Simulation summary

| formula | symmetry | method | result |
|---|---|---|---|
| CaAg4As2 | R-3m | r²SCAN | interband ε2 (0.5 eV) 8.8; interband ε2 (0.75 eV) 8.1; interband ε2 (1 eV) 5.6; interband ε2 (1.25 eV) 5.6; interband ε2 (1.5 eV) 7.5; interband ε2 (2 eV) 21 |
| Lu5Sn3O | I4/mcm | r²SCAN | shear modulus 50.6 GPa; Young's modulus 124 GPa; Poisson ratio 0.23; density 9.67 g/cm³; hydrostatic bulk modulus 75.1 GPa; universal anisotropy index 0.24 |